Computed values

crystal  symmetry  method  result
FeSb8B7F64  Pm, no. 6  r2SCAN+rVV10  mean atomic volume 13.1 Å^3/atom
V12N13  P-6m2, no. 187  r2SCAN  theoretical density 6.20 g/cc; ΔE vs. competing phases 68 meV atom⁻¹; E_coh 5.97 eV/atom; N(E_F) 0.21 per eV per atom